First-principles data

Q: What does r²SCAN give for cubic RuAl (ruthenium monoaluminide) (space group Pm-3m)?
A: The average Bader atomic charge, Ru is -2.05 e and the average Bader atomic charge, Al is 2.05 e.

Task: estimate the r²SCAN result for a random hcp Ru0.667Ir0.333 alloy.
Answer: mean q_Bader(Ru) 0.14 e and mean q_Bader(Ir) -0.28 e

Q: What does r²SCAN give for cubic RuTi (space group Pm-3m)?
A: The average Bader atomic charge, Ru is -1.43 e and the average Bader atomic charge, Ti is 1.43 e.